{"compound": "fluorinated monoclinic HfO2(-111), with 18.3 F per nm²", "system": "one impact of a neutral 75 eV Ar atom, incident along the normal, on a line that passes 1.14 Å from F 1.0 Å above the top and 1.30 Å from Hf 0.5 Å below the top, slab at 0 K, depths below the host's highest atom, negative above it", "method": "r2SCAN molecular dynamics", "remark": "one trajectory, not a mean", "projectile's kinetic energy 0.7 fs into the simulation [eV]": 75.02, "projectile's kinetic energy 4.1 fs into the simulation [eV]": 74.91, "projectile's kinetic energy 7.5 fs into the simulation [eV]": 73.67, "projectile's kinetic energy 11 fs into the simulation [eV]": 67.28, "projectile's kinetic energy 14.7 fs into the simulation [eV]": 56.93, "projectile's kinetic energy 18.8 fs into the simulation [eV]": 48.73}
{"compound": "single-silanol-terminated (101) surface of α-cristobalite SiO2 with a hydroxyl density of 4.9 nm⁻²", "system": "etch step (*O)3Si(CH3) + CF3(g) → (*O)3Si(CH2•) + CHF3(g) (CF3• taking H), simulation cell of 1.63 nm²", "method": "rev-vdW-DF2//r2SCAN+rVV10", "remark": "r2SCAN+rVV10 missed its lab check on barriers; a barrierless path may exist; semilocal DFT tends to lower or remove radicals' barriers", "energy barrier from the adsorbed reactants to the transition state [eV]": 0.43, "barrier height relative to the separated reactants [eV]": 0.21, "reverse barrier height measured from the adsorbed product state [eV]": 0.52, "overall Ea (max. rise from any state to a later one, incl. desorption) [eV]": 0.43}